Task: estimate the PBEsol result for the tantalum rhenium boride Ta2ReB2 in P4/mbm.
Answer: ξ_clean 745 nm, λep⟨(ħω)²⟩ 538 meV², defect-free London length λL 51 nm and logarithmic average phonon frequency ω_log 24.0 meV

Task: estimate the PBEsol result for TiOF in P4/mmm.
Answer: ξ_clean 261 nm, λep⟨(ħω)²⟩ 636 meV², Fermi-surface variation of the superconducting energy gap Δ 370 %, defect-free London length λL 45 nm and logarithmic average phonon frequency ω_log 28.2 meV